Computed values

- germanium(II) selenide, two-dimensional (2D) nanosheet: PBE electron affinity χ 3.39 eV
- GeBi$_2$Se$_2$Te$_2$, two-dimensional (2D) nanosheet: LDA (remark: doubtful) electron affinity χ 5.72 eV
- NiPtO$_4$ (nickel platinum oxide), two-dimensional (2D) nanosheet, isotropic in-plane strain of +2%: PBE electron affinity χ 6.76 eV
- gallium monotelluride, two-dimensional (2D) nanosheet: HSE06@PBE electron affinity χ 3.49 eV
- PbSb2Te4, sheet: PBEsol electron affinity χ 4.34 eV
- HgPSeS2, sheet: LAK electron affinity χ 3.96 eV
- Ga$_2$Te$_2$ClI, two-dimensional (2D) nanosheet, isotropic in-plane strain of +1.5%: PBEsol (remark: doubtful) electron affinity χ 4.48 eV
- yttrium trichloride, two-dimensional (2D) nanosheet, isotropic in-plane strain of -1.5%: HSE06@PBE electron affinity χ 2.72 eV
- gallium monoselenide, two-dimensional (2D) nanosheet, uniaxial strain ε$_{yy}$ = -1.5%, y in-plane and ⊥ shortest lattice vector: HSE06@PBE electron affinity χ 3.60 eV
- HfSSe, sheet: HSE06@PBE electron affinity χ 4.63 eV
- WMoTe4, sheet, +2% uniaxial strain along a shortest lattice vector: r²SCAN electron affinity χ 4.79 eV
- InGaSe3, sheet, +1% uniaxial strain in its plane, at right angles to a shortest lattice vector: PBEsol (remark: doubtful) electron affinity χ 5.74 eV
- Bi$_3$SbTe$_6$, two-dimensional (2D) nanosheet, ε = +2.4% along the shortest lattice translation, zero transverse strain: revPBE+D3(BJ) electron affinity χ 4.37 eV
- tantalum iridium tetratelluride, two-dimensional (2D) nanosheet, isotropic in-plane strain of +0.5%: PBEsol electron affinity χ 4.37 eV
- CrCl3, sheet: RPBE electron affinity χ 4.99 eV
- Zr$_2$S$_3$Se, two-dimensional (2D) nanosheet, isotropic in-plane strain of -0.8%: r²SCAN electron affinity χ 5.74 eV